DFT results

At the PBEsol on r2SCAN geometries level, substitutional Ag on the Si site (Ag_Si) in Ni3Si in Pm-3m (remark: not checked against measurements) shows a solution energy of Ag relative to bulk Ag and bulk Si of 3.60 eV.
At the r2SCAN with semicore states level, an In atom (bonded to 5 O at 2.06 to 2.19 Å) in In-Zn-O in the amorphous phase (In:Zn at. ratio 1:3) (undefected host, quenched structure no. 7) (remark: such values missed their lab check, which had only other elements; a learned potential made the glass) shows a ¹¹⁵In NMR quadrupolar coupling parameter C_Q of 193 MHz.
According to RPBE on r2SCAN+rVV10 geometries, a shorted capacitor of polar (Pca21) Hf0.5Zr0.5O2 (001) on Ti-ended TiN(111) and under Mo(110) (8 cation planes thick, ordered alloy, rock-salt TiN and bcc Mo strained to fit the film, abrupt single-domain model, polarization counted from cubic fluorite) (remark: not checked against measurements; such voltages were far off in lab checks, mostly with the wrong sign) has a top-minus-bottom electron barrier asymmetry at D = 0, expressed as a voltage of 0.84 V.
At the HSE06 on r2SCAN geometries level, a Ga atom (neighbours O at 1.85 and 1.92 Å; H at 1.69 Å; nearest metal Zn at 3.21 Å; 1.69 Å from the defect) with the most spin in its sphere at an O vacancy holding one H (charge 0; as H on metal; the missing O was bonded to 2 Ga and 1 Zn; nearest metals Zn at 1.7 Å, Ga at 2.1 Å, Ga at 2.5 Å, Ga at 3.0 Å and Ga at 3.2 Å) in Ga-Zn-O in the amorphous phase (Ga:Zn at. ratio 2:1) (remark: a learned potential made the glass; it may ionize in a larger cell; this form is never the stable one in HSE06) shows a s-orbital spin population in the atom's PAW sphere of 0.156 electrons, a l = 1 projected spin population in the atom's PAW augmentation sphere of 0.106 electrons and a d-projected spin population within the atomic PAW sphere of 0.006 electrons.
According to HSE06//r2SCAN+rVV10, the reaction 1/2 Br2(g) → Br(surface) on initially clean Si(111)-(2×2) adatom–rest-atom surface after adsorption of 5.2 Br atoms per nm² (surface area of 1.53 nm² per cell) (remark: r2SCAN+rVV10 missed its lab check on metals; a rebuilt layer, which a real surface needn't reach) has a ΔEr averaged over coverage from 0 to this value of -2.22 eV and an interval-averaged reaction energy (coverage from 3.9/nm² to the current coverage) of -1.94 eV.
At the DD-r2SCAN + one-dimensional multiphonon theory with HSE06 coupling level, the S–vacancy complex (S_O–V_O) in ZnO (N↑ − N↓ equivalent to 1 μB at q = +1 and 0 μB at q = 0) (remark: one charge is never the lowest (negative U); other routes probably dominate; such values missed their lab check badly, and real capture can be far faster) shows a direct MPE hole capture cross section at 300 K (initial charge 0) of 2.5e-19 cm².
According to HSE06, As on O's site in monoclinic ZrO2 in P21/c (on the O site with 3 Zr neighbours at a mean 2.09 Å, net spin 0 μB at charge +3 and 1 μB at charge +2, in a metastable form at charge +3) (remark: it has rearranged away from the named sites; one charge is never the lowest (negative U); such values missed their lab check) has a PL FWHM (0 K, electron capture, initial charge +3) of 0.43 eV.
According to PBEsol, the band of the O-H stretch of hydrogen-bonded OH bonded to Hf and Si (one mode per cell) at the reacting site before the step O-HfBr3* + NH3 → O-HfBr2(NH2)* + HBr (earlier: HfBr4 binds at O-H and loses Br as HBr) on alpha-cristobalite SiO2 (101) surface carrying 4.9 × 10¹⁴ single silanols/cm² (in-plane cell area of 1.6 nm²) (remark: such values missed their lab check in r2SCAN+rVV10) has a vibrational frequency in the harmonic approximation of 3237 1/cm.
According to HSE06, interstitial O in the HfO2/Si(001) interface region (depth 0.9 Å into Si measured from interface 2, the lower Si(001) face facing HfO2, 2 Si bonding partners at charge 0, 2 Si at charge -2) (remark: one site in one model; one charge is only metastable; its rebonding leaves an atom further out short of a bond; this method missed its lab check) has a thermodynamic transition level ε(0/-1) relative to the Si valence band maximum of 3.52 eV, a thermodynamic transition level (0/-1), energy below the conduction band minimum of Si of -2.39 eV, an ε(0/-1) − E_VBM, a-HfO2 of 6.38 eV and a trap depth below the conduction band of amorphous HfO2, 0/-1 transition of -0.82 eV.
At the HSE06 (partly with r2SCAN force constants) + T-matrix level, Pt on Al's site in wurtzite AlN in P63mc (neutral, 3 unpaired electrons) (remark: not checked against measurements; leaves out scattering by the defect's spin or reorientation) shows a lowest resonance frequency in phonon scattering from the phase shifts, including broad resonances of 2.4 THz.
At the rev-vdW-DF2 level, the band of the C-H stretch of CH bonded to two C and Co (2 modes per cell) at the reacting site after the step aniline → NHPh* + H* (aniline dissociates at a bond to H) on bare Co(0001) (0.8 nm² cell) (remark: the product may have lower forms) shows a mean bond length ⟨r⟩ of the stretching bonds of 1.094 Å.
According to r2SCAN+rVV10, initially adsorbate-free monoclinic WO3(001) after uptake of 3.7 HF per nm² (surface area of 1.08 nm² per cell) has an avg. Bader partial charge, added H on 1 O of 0.64 e and a mean H-O bond length for added H bonded to 1 O of 0.975 Å.
According to r²SCAN, Ag substituting for Cu at the Σ5 (310)[001] symmetric tilt grain boundary in θ-CuAl2 (1.1 solute atoms/nm²) (remark: not checked against measurements; may include another fault beside the boundary) has a most-stable-site segregation energy, bulk CuAl2 same-site reference, negative when bound of -0.09 eV.
At the transition-state theory on RPBE with r2SCAN+rVV10's prefactor level, a single Ti adatom on Al(111) under 3% of biaxial compression (remark: not checked against measurements; functionals disagree on its spin; only a scale, as the barrier is under 3 kT) shows a k_hop per path along the easiest direction (T = 400 °C) of 2.9e+11 s⁻¹.
According to PBEsol on rescaled r2SCAN geometries, B hopping between interstitial positions in AlTiN2 in I41/amd (the diffusing boron pushes a host nitrogen atom off its site and takes its place along the way) (remark: not checked against measurements) has an Em (3D diffusion, without ZPE) of 1.08 eV and an energy barrier to diffusion in 3D with zero-point vibrational energy from r2SCAN of 1.04 eV.
According to r2SCAN+rVV10, the reaction O-H* + O-Zr(NEtMe)3* → (O)2Zr(NEtMe)2* + HNEtMe (later ligand exchange; following O-H* + Zr(NEtMe)4 → O-Zr(NEtMe)3* + HNEtMe; the grafted Zr is bonded to one O and one OH of the surface) on amorphous InGaZnO4 with 6.9 OH per nm² (1.16 nm² cell) (remark: this method missed its lab check on barriers; a higher saddle may lie on the way; may be largely strain; one patch of a glass that a learned potential made; other bonds change too; the forward barrier counts from a state in which a bond has already changed; the saddle covers only a later part of the step; the saddle covers only part of the step; the saddle may be that of another motion) has an Ea,rev (from adsorbed products) of 0.87 eV.
According to PBEsol on HSE06 geometries, an Ir interstitial (Ir_i) in β-Si3N4 (charge -2, spin 1/2, about C3h symmetry, nucleus: Ir with 3 Si at 2.45 Å and 3 N at 2.57 Å, part of the defect and with the most spin) (remark: transition-metal guests' couplings missed their lab check; this charge is never the stable one; much of the isotropic part may be the PAW potential's error; the PAW potential made test molecules' isotropic parts too large; the orbital term is left out, and may be large; the isotropic part lacks core polarization) has a Fermi contact hyperfine coupling of ¹⁹³Ir of 1889 MHz.
According to rev-vdW-DF2, the reaction Ru(cymene)(tmm)* → Ru(CH2C(CH)CH2)(cymene)* + H* on Ru(0001) precovered with 3.8 NH per nm² (1.59 nm² cell, cymene: p-cymene, tmm: trimethylenemethane) (remark: this method missed its lab check on clean surfaces' barriers; any barrier to entering the layer is left out) has an ETS relative to the gas-phase reactant of -0.48 eV.
According to HSE06, interstitial H near the interface of Al2O3 on In0.5Ga0.5As(110) (0.1 Å into the amorphous Al2O3 from interface 2, the lower (110) face of In0.5Ga0.5As against Al2O3, bonded to 1 As at charge +1, bonded to 1 As at charge -1) (remark: one site in one model; this method missed its lab check) has an isotropic part of the 69Ga hyperfine tensor at the atom with the largest spin, charge state 0 of 3000.8 MHz.
At the rev-vdW-DF2 level, an ordered monolayer of the phosphonic acid C11H25O3P (R-PO(OH)2 → RPO3H* + ½ H2, R = undecyl) on bare RuAl(110) surface (molecular coverage 3.99 nm⁻², 1 per periodic cell) (remark: this kind of calculation missed its lab check; r2SCAN+rVV10's magnetism here may be an artefact) shows a SAM thickness (uncoated surface's top atom to molecules' top atom, H atoms excluded) of 12.7 Å.
According to PBEsol, GB diffusion of Li in the Σ5 (310)[001] symmetric tilt GB of fcc Rh (remark: the same calculation in r2SCAN missed its lab check) has an energy of substitutional Li above the most favourable Li configuration there of 0.00 eV, an energy of the Li_Rh–V_Rh pair relative to the most stable Li state there of 1.38 eV and an E(Li interstitial or interstitialcy) − E(most stable Li state there) of 0.32 eV.
At the ωB97M-V/SMD//B3LYP-D4 level, the second transition state in the aqueous oxidation of the Si-Si bond of Si(OH)3-Si(OH)3 (a cluster model of silicon) by H2O2 (3 further explicit waters, etchant at 1 mol/L, multistep oxidation; at this point: Si-O forms, Si-Si breaks, O-O breaks and 2 H transfers) shows a bond order (Wiberg) of the Si–Si linkage to the departing fragment of 0.60, a q_IAO(central Si) of 1.55 e and an IAO atomic charge on the departing Si atom of 1.45 e.
At the PBEsol level, GaSb in F-43m (under a constant hydrostatic tension of 2 GPa, in shear on (111) along [11-2], other stresses relaxed, stress and strain counted from the hydrostatic state) shows a shear stress based on instantaneous area at a shear strain γ of 21% of 3.28 GPa, a shear stress based on instantaneous area at a shear strain γ of 24.5% of 3.37 GPa, a shear stress based on instantaneous area at a shear strain γ of 28% of 3.41 GPa, a shear stress based on instantaneous area at a shear strain γ of 31.5% of 3.36 GPa and a shear stress based on instantaneous area at a shear strain γ of 35% of 3.27 GPa.
At the r2SCAN+rVV10 level, the reaction Ta-O + H2S → Ta-SH + H-O of one molecule with one Ta-O bond in Ta2O5 with an amorphous structure (transition state for attack on a representative 2.02 Å Ta–O bond, attacked Ta coordinated by 6 O, leaving O by 2 Ta at 167° to that bond) (remark: a learned potential made the glass; the attacked bond doesn't fully break) shows a Bader effective charge of the Ta being attacked of 2.89 e, an AIM charge on the departing oxygen atom of -1.20 e, an atoms-in-molecules (AIM) net charge of the molecule's sulfur of -0.36 e and a net Bader charge on the transferring H of 0.50 e.